{"compound": "2H-SiC", "space_group": "P63mc", "method": "r2SCAN", "E_form [eV per atom]": -0.29, "experimental value": "SiC (phase not stated): formation enthalpy = -0.338 eV/atom (298 K)"}